Calculated properties

When the gadolinium iridium oxide Gd2IrO6 [P212121] is calculated with HSE06, the calculated band gap is 2.22 eV.

We ran r²SCAN+U on tungsten(IV) oxide [P42/mnm] and found that its shear modulus is 99 GPa and its Young's modulus is 264 GPa.